Calculated properties

SnGe2S3 (Cm) by r²SCAN (remark: doubtful: it includes the strain energy of another functional's geometry) -> formation energy from the elements -0.28 eV per atom
MoN (F-43m) by PBE+D3(BJ) -> formation energy from the elements -0.08 eV per atom [experiment: MoN (phase not stated): formation enthalpy = -70 kJ/mol, or -0.363 eV/atom]
In4PAs3 (Pm) by PBE+D3(BJ) -> formation energy from the elements -0.19 eV per atom
Cu2ZnSnO4 (P-3m1) by PBE (remark: doubtful: it includes the strain energy of another functional's geometry) -> formation energy from the elements -0.77 eV per atom
Ti2CN (Pmmm), Pmmm ordering by TPSS (remark: doubtful: it includes the strain energy of another functional's geometry) -> formation energy from the elements -1.41 eV per atom
beta-GaS (P63/mmc) by PBE+D3(BJ) -> formation energy from the elements -0.73 eV per atom [experiment: formation enthalpy = -209.3 kJ/mol (298 K)]
Ca2Cd2O3S (P4/mmm) by PBEsol -> formation energy from the elements -1.72 eV per atom
Ge2SbGaS5 (P3m1) by r2SCAN+rVV10 (remark: doubtful: it includes the strain energy of another functional's geometry) -> formation energy from the elements -0.37 eV per atom
Pb2BiNbO6 (Pmm2) by SevenNet-0 (machine-learned potential) -> formation energy from the elements -1.65 eV per atom
CoNi4Si10 (R-3m) by PBEsol -> formation energy from the elements -0.50 eV per atom
In2TeS (R-3m) by PBE -> formation energy from the elements -0.32 eV per atom
Ti4Co7Al6 (Im-3m) by PBE (remark: doubtful: it includes the strain energy of another functional's geometry) -> formation energy from the elements -0.35 eV per atom